HSE06-D3(BJ)//r2SCAN+rVV10 predicts that the reaction La-O-H* + ZnEt2 → La-O-ZnEt* + C2H6 (next cycle's ligand exchange; following O-H* + LaCp3 → O-La(C5H5)2* + CpH and then O-La(C5H5)2* + H2O → O-La(C5H5)(OH)* + CpH and then O-La(C5H5)(OH)* + H2O → O-La(OH)2* + CpH; the grafted La is bonded to two O and two OH of the surface) on (101)-oriented alpha-cristobalite SiO2 with a silanol number of 4.9 OH/nm2 (all single silanols) (lateral cell size 1.63 nm²) (remark: the starting surface has a lower form) has a lowest unoccupied level of the slab (after the step, with any gaseous product gone, relative to vacuum) of -1.18 eV.